Computed values

amorphous Ta2O5 (4.7 OH/nm²) after O-H* + RuCpEt(CO)2 → O-Ru(C5H5)(CO)2* + C2H6, reaction Ru(C5H5)(CO)2* + H2 → RuH(CO)2* + CpH, 1.27 nm² cell, gas at 10 Pa by transition-state theory on ωB97M-V//r2SCAN+rVV10 (remark: not checked against measurements; a higher saddle may lie on the way; one patch of a glass that a learned potential made; the slab has a lower form) => log10 of the rate constant of the reaction from the adsorbed state in s⁻¹ (250 °C) -2.4
amorphous MoO3 with an OH density of 4.1 nm⁻², as a model of native Mo oxide, reaction [C4H12NSi]* + Ru(tmm)(CO)3 → [C4H12NSi]Ru(tmm)(CO)2* + CO (Ru(tmm)(CO)3 = tricarbonyl(trimethylenemethane)ruthenium) at a full inhibitor layer of bis(dimethylamino)dimethylsilane (bound by SiMe2(NMe2)2 + H* → SiC4H12N* + C2H7N; 2.0 per nm²), less one molecule per cell,, 1.46 nm² cell, gas at 10 Pa by transition-state theory on rev-vdW-DF2//r2SCAN+rVV10 (remark: not checked against measurements; from a constrained structure, not a true saddle; its electronic state is in doubt; one patch of a glass that a learned potential made; with estimated vibrations) => log10 of the rate constant of the reaction from the adsorbed state in s⁻¹ (250 °C) -5.5
amorphous HfO2 surface with an OH density of 6.7 nm⁻², reaction O-H* + Hf(NMe2)4 → O-Hf(NMe2)3* + HNMe2 (Hf(NMe2)4 = tetrakis(dimethylamido)hafnium) at a full inhibitor layer of (diethylamino)trimethylsilane (bound by SiMe3(NEt2) + H* → SiC3H9* + C4H11N; 2.5 per nm²), less one molecule per cell,, 1.19 nm² cell, gas at 10 Pa by transition-state theory on rev-vdW-DF2//r2SCAN+rVV10 (remark: not checked against measurements; from a constrained structure, not a true saddle; one patch of a glass that a learned potential made; the top may be a constrained point on the way into the layer; with estimated vibrations) => log10 of the rate constant of the reaction from the adsorbed state in s⁻¹ (250 °C) 7.2, log10 of the reverse rate constant in s⁻¹ (250 °C) 12.7
amorphous Al2O3 surface with an OH density of 7.2 nm⁻², reaction O-[C3H9Si]* + ZnEt2 → O-ZnEt* + [C3H9Si]Et (ZnEt2 = diethylzinc) at a full inhibitor layer of (dimethylamino)trimethylsilane (bound by SiMe3(NMe2) + H* → SiC3H9* + C2H7N; 2.7 per nm²), less one molecule per cell,, 1.11 nm² cell, gas at 10 Pa by transition-state theory on ωB97M-V//r2SCAN+rVV10 (remark: not checked against measurements; one patch of a glass that a learned potential made; the slab has a lower form; with estimated vibrations) => log10 of the rate constant of the reaction from the adsorbed state in s⁻¹ (250 °C) -11.0
W(110) (clean surface), reaction HfCp(OMe)3 → Hf(C5H5)(OMe)2* + OMe* (HfCp(OMe)3 = (cyclopentadienyl)trimethoxohafnium) at a full inhibitor layer of acetic acid (bound by AcOH → C2H3O2* + ½ H2; 7.4 per nm²), less one molecule per cell,, 1.48 nm² cell, gas at 10 Pa by transition-state theory on r2SCAN+rVV10 (remark: not checked against measurements; from a constrained structure, not a true saddle; the inhibitors move aside, over an unknown barrier; with estimated vibrations) => log10 of the rate constant of the reaction from the adsorbed state in s⁻¹ (250 °C) -25.3
Cu(111) (clean surface), reaction [C4H9S]* + RuCpEt(CO)2 → Et* + [C4H9S]Ru(C5H5)(CO)2 (RuCpEt(CO)2 = dicarbonyl(cyclopentadienyl)(ethyl)ruthenium) at a full inhibitor layer of butanethiol (bound by BuSH → C4H9S* + ½ H2; 6.1 per nm²), 1.48 nm² cell, gas at 10 Pa by transition-state theory on rev-vdW-DF2//r2SCAN+rVV10 (remark: not checked against measurements; a surface atom is drawn up, over an unknown barrier; an inhibitor lifts off the surface, over an unknown barrier; from a constrained structure, not a true saddle; with estimated vibrations) => log10 of the rate constant of the reaction from the adsorbed state in s⁻¹ (250 °C) -35.0
disordered RuO2 on Ru(0001) with an OH density of 3.8 nm⁻² (ruthenium native-oxide model), reaction C4H12NSi* + H2 → C4H13NSi + H* at a full inhibitor layer of bis(dimethylamino)dimethylsilane (bound by SiMe2(NMe2)2 + H* → SiC4H12N* + C2H7N; 1.9 per nm²), 1.57 nm² cell, gas at 10 Pa by transition-state theory on rev-vdW-DF2//r2SCAN+rVV10 (remark: r2SCAN+rVV10 missed its lab check on layers' densities and losses; its electronic state is in doubt; one patch of a glass that a learned potential made; the reference surface relaxed to a lower form; with estimated vibrations) => log10 of the rate constant of the reaction from the adsorbed state in s⁻¹ (250 °C) -6.9
bare TiN(100), reaction [C6H6O3P]* + Ru(tmm)(CO)3 → [C6H6O3P]Ru(tmm)(CO)2* + CO (Ru(tmm)(CO)3 = tricarbonyl(trimethylenemethane)ruthenium) at a full inhibitor layer of phenylphosphonic acid (bound by PhPO3H2 → PC6H6O3* + ½ H2; 4.5 per nm²), less one molecule per cell,, 1.78 nm² cell, gas at 10 Pa by transition-state theory on optB88-vdW//r2SCAN+rVV10 (remark: not checked against measurements; a higher saddle may lie on the way; with estimated vibrations) => log10 of the rate constant of the reaction from the adsorbed state in s⁻¹ (250 °C) -15.9
bare Ru(0001), reaction [C4H9S]* + Ru(acac)3 → acac* + [C4H9S]Ru(acac)2 (Ru(acac)3 = tris(acetylacetonato)ruthenium) at a full inhibitor layer of butanethiol (bound by BuSH → C4H9S* + ½ H2; 5.7 per nm²), less one molecule per cell,, 1.57 nm² cell, gas at 10 Pa by transition-state theory on rev-vdW-DF2//r2SCAN+rVV10 (remark: not checked against measurements; a structure isn't fully relaxed; a surface atom is drawn up, over an unknown barrier; from a constrained structure, not a true saddle; with estimated vibrations) => log10 of the rate constant of the reaction from the adsorbed state in s⁻¹ (250 °C) -54.8
amorphous SiO2 surface with an OH density of 4.1 nm⁻², reaction Mo(MeCp)(CO)2(NO) → Mo(MeCp)(CO)(NO)* + CO (Mo(MeCp)(CO)2(NO) = dicarbonyl(methylcyclopentadienyl)(nitrosyl)molybdenum) at a full inhibitor layer of bis(dimethylamino)dimethylsilane (bound by SiMe2(NMe2)2 + H* → SiC4H12N* + C2H7N; 2.1 per nm²), less one molecule per cell,, 1.45 nm² cell, gas at 10 Pa by transition-state theory on HSE06-D3(BJ)//r2SCAN+rVV10 (remark: not checked against measurements; one patch of a glass that a learned potential made; the reference layer relaxed to a lower form; the slab has a lower form; with estimated vibrations) => log10 of the rate constant of the reaction from the adsorbed state in s⁻¹ (250 °C) -8.1
Mo(110) (clean surface), reaction InCp → C5H4In* + H* (by C-H scission; InCp = (cyclopentadienyl)indium) at a full inhibitor layer of aniline (bound by aniline → C6H6N* + ½ H2; 2.6 per nm²), 1.54 nm² cell, gas at 10 Pa by transition-state theory on rev-vdW-DF2//r2SCAN+rVV10 (remark: not checked against measurements; an unconfirmed saddle; the inhibitors move aside, over an unknown barrier; with estimated vibrations) => log10 of the rate constant of the reaction from the adsorbed state in s⁻¹ (250 °C) -6.4
model of the native oxide film on cobalt, wurtzite CoO(0001) with bridging OH at a surface density of 5.7 nm⁻², reaction O-[C4H12NSi]* + Hf(NMe2)4 → O-Hf(NMe2)3* + [C4H12NSi]NMe2 (Hf(NMe2)4 = tetrakis(dimethylamido)hafnium) at a full inhibitor layer of bis(dimethylamino)dimethylsilane (bound by SiMe2(NMe2)2 + H* → SiC4H12N* + C2H7N; 2.8 per nm²), 1.40 nm² cell, gas at 10 Pa by transition-state theory on r2SCAN+rVV10 (remark: not checked against measurements; from a constrained structure, not a true saddle; other bonds change too; with estimated vibrations) => log10 of the rate constant of the reaction from the adsorbed state in s⁻¹ (250 °C) -34.1, log10 of the reaction probability per collision (250 °C) -48.0
clean NiAl(110), reaction Ru(dmbd)(CO)3 → C9H9O3Ru* + H* (by C-H scission; Ru(dmbd)(CO)3 = tricarbonyl(2,3-dimethylbutadiene)ruthenium), 0.92 nm² cell, gas at 10 Pa by transition-state theory on rev-vdW-DF2//r2SCAN+rVV10 (remark: this method missed its lab check on sticking probabilities; other bonds change too; the adsorbed molecule has a nearly broken bond; with estimated vibrations) => log10 of the rate constant of the reaction from the adsorbed state in s⁻¹ (250 °C) 3.0
4H-SiC(0001) slab with every top-layer silicon atom terminated by one hydrogen atom, reaction Si-H* + Ru(dmbd)(CO)3 → Si-Ru(CO)3(dmbd·H)* (Ru(dmbd)(CO)3 = tricarbonyl(2,3-dimethylbutadiene)ruthenium), 0.98 nm² cell, gas at 10 Pa by transition-state theory on HSE06-D3(BJ)//r2SCAN+rVV10 (remark: r2SCAN+rVV10 missed its lab check on sticking probabilities; on the hexagonally stacked one of this polytype's two terraces; with estimated vibrations) => log10 of the rate constant of the reaction from the adsorbed state in s⁻¹ (250 °C) -6.2
Si0.5Ge0.5(100)-(2×1), with one H on each dimer atom, reaction MoF6 → MoF5* + F* (opening one of the surface's Si-Ge bonds), 1.22 nm² cell, gas at 10 Pa by transition-state theory on optB88-vdW//r2SCAN+rVV10 (remark: r2SCAN+rVV10 missed its lab check on sticking probabilities; a spin crossing wasn't calculated; an electron probably moves on adsorption; from a constrained structure, not a true saddle; its electronic state is in doubt; one random arrangement of the alloy; the path was followed in a higher electronic state; with estimated vibrations) => log10 of the rate constant of the reaction from the adsorbed state in s⁻¹ (250 °C) 1.5
bare Ir(111), reaction MoCl5 → MoCl4* + Cl* at a full inhibitor layer of aniline (bound by aniline → aniline*; 1.3 per nm²), 1.59 nm² cell, gas at 10 Pa by transition-state theory on rev-vdW-DF2//r2SCAN+rVV10 (remark: not checked against measurements; with estimated vibrations) => log10 of the rate constant of the reaction from the adsorbed state in s⁻¹ (400 °C) 10.4
β-Si3N4(0001) with 6.0 OH and 6.0 NH per nm², carrying the product of O-H* + Ru(cymene)(chd) → O-Ru(cymene)(chd·H)*, reaction Ru(cymene)(chd·H)* + H2 → Ru(chd·H)(H2)* + cymene, 1.50 nm² cell, gas at 10 Pa by transition-state theory on rev-vdW-DF2//r2SCAN+rVV10 (remark: not checked against measurements; a lower path may exist; from a constrained structure, not a true saddle; the slab has a lower form; with estimated vibrations) => log10 of the rate constant of the reaction from the adsorbed state in s⁻¹ (250 °C) -2.3
Co(0001) (clean surface), reaction Hf(NMe2)4 → Hf(NMe2)3* + NMe2* (Hf(NMe2)4 = tetrakis(dimethylamido)hafnium) at a full inhibitor layer of butanal (bound by butanal → C4H7O* + ½ H2; 6.1 per nm²), 1.47 nm² cell, gas at 10 Pa by transition-state theory on rev-vdW-DF2//r2SCAN+rVV10 (remark: not checked against measurements; a structure isn't fully relaxed; from a constrained structure, not a true saddle; with estimated vibrations) => log10 of the rate constant of the reaction from the adsorbed state in s⁻¹ (250 °C) -50.3
amorphous TiO2 with 4.1 OH per nm², carrying the product of O-H* + Mo(MeCp)(CO)2(NO) → O-Mo(CO)2(NO)* + MeCpH, reaction Mo(CO)2(NO)* + H2 → Mo(CO)(NO)(H2)* + CO, 1.46 nm² cell, gas at 10 Pa by transition-state theory on HSE06-D3(BJ)//r2SCAN+rVV10 (remark: not checked against measurements; one patch of a glass that a learned potential made; with estimated vibrations) => log10 of the rate constant of the reaction from the adsorbed state in s⁻¹ (250 °C) -5.3
Si(100)-(2×1):Cl with one Cl per dimer atom, reaction RuCp2 → Ru(C5H5)* + C5H5* (opening one of the surface's Si-Si bonds; RuCp2 = bis(cyclopentadienyl)ruthenium), 1.18 nm² cell, gas at 10 Pa by transition-state theory on HSE06-D3(BJ)//r2SCAN+rVV10 (remark: r2SCAN+rVV10 missed its lab check on sticking probabilities; with estimated vibrations) => log10 of the rate constant of the reaction from the adsorbed state in s⁻¹ (250 °C) -23.5
amorphous WO3 with 4.1 OH per nm² (a model of tungsten's native oxide), carrying the product of O-H* + Ru(dmbd)(CO)3 → O-Ru(CO)3(dmbd·H)*, reaction Ru(CO)3(dmbd·H)* + H2 → RuH(CO)3(dmbd·H)* + H* (with that H on an atom that held the fragment), 1.46 nm² cell, gas at 10 Pa by transition-state theory on rev-vdW-DF2//r2SCAN+rVV10 (remark: not checked against measurements; an unconfirmed saddle; one patch of a glass that a learned potential made; with estimated vibrations) => log10 of the rate constant of the reaction from the adsorbed state in s⁻¹ (250 °C) 0.1
Ge(100)-(2×1):H with one H per dimer atom, reaction Si2H6 → SiH2(SiH3)* + H*, 1.28 nm² cell, gas at 10 Pa by transition-state theory on HSE06-D3(BJ)//r2SCAN+rVV10 (remark: r2SCAN+rVV10 missed its lab check on sticking probabilities; with estimated vibrations) => log10 of the rate constant of the reaction from the adsorbed state in s⁻¹ (250 °C) -5.8
hydroxylated monoclinic ZrO2(-111), with 4.5 bridging OH per nm², reaction O-H* + Ru(C6H6)(chd) → O-Ru(chd)(C6H6·H)* (Ru(C6H6)(chd) = (benzene)(1,3-cyclohexadiene)ruthenium), 1.33 nm² cell, gas at 10 Pa by transition-state theory on optB88-vdW//r2SCAN+rVV10 (remark: r2SCAN+rVV10 missed its lab check on sticking probabilities; a higher saddle may lie on the way; a lower path may exist; with estimated vibrations) => log10 of the rate constant of the reaction from the adsorbed state in s⁻¹ (250 °C) -7.6
hexagonal La2O3(0001) surface with a hydroxyl density of 10.0 OH/nm², reaction MoCl5 → MoCl4* + Cl* at a full inhibitor layer of butanethiol (bound by BuSH + OH* → C4H9S* + H2O; 5.8 per nm²), 1.20 nm² cell, gas at 10 Pa by transition-state theory on HSE06-D3(BJ)//r2SCAN+rVV10 (remark: not checked against measurements; a structure isn't fully relaxed; a surface atom is drawn up, over an unknown barrier; from a constrained structure, not a true saddle; its electronic state is in doubt; the slab has a lower form; the surface has many forms, and lower ones may exist; with estimated vibrations) => log10 of the rate constant of the reaction from the adsorbed state in s⁻¹ (400 °C) -15.6